Computed values

[HSE06@PBE] zinc-blende aluminum phosphide, under uniaxial strain of +3% in the [001] direction: computed direct band gap = 3.980 eV; vs observed: unstrained AlP (F-43m): smallest direct gap 3.6 eV (298 K)